Calculated properties

| Crystal | System | Functional | Remark | Core-level O 1s binding-energy shift (relative to its element's mean in the defect-free film) [eV] |
|---|---|---|---|---|
| amorphous In-Ga-Zn oxide (In:Ga:Zn = 5:1:6) | O atom (neighbours Zn at 1.93 Å (which has 4 O), Zn at 1.94 Å (4 O), Ga at 2.02 Å (5 O), In at 2.25 Å (6 O)), defect-free, quenched sample 6 | r2SCAN ΔSCF | not checked against measurements; a learned potential made the glass | -0.15 |